Simulation summary

1. (101) surface of α-cristobalite SiO2 with 4.9 Q³ silanols/nm², band of the C-N stretch of N bonded to C and Mo (mixed with the Mo-N stretch of N bonded to C and Mo; the higher in wavenumber of 2 such; one mode per cell) at the reacting site after the step O-H* + Mo(NtBu)2(NMe2)2 → O-Mo(NtBu)2(NMe2)* + HNMe2, 1.6 nm² supercell: r²SCAN+rVV10 (remark: the product may have lower forms) mean length of the stretching bonds 1.444 Å, Cartesian force constant between the bond's two atoms (along the bond) 15.0 eV/Å², share of the named motion in the band 48 %